Ba4SnP in P4/mmm
functional: r2SCAN meta-GGA
interband ε2 at 0.5 eV: 2.4
interband ε2 at 0.75 eV: 7.0
interband ε2 at 1 eV: 3.7
interband ε2 at 1.25 eV: 5.4
interband ε2 at 1.5 eV: 7.4
interband ε2 at 2 eV: 7.2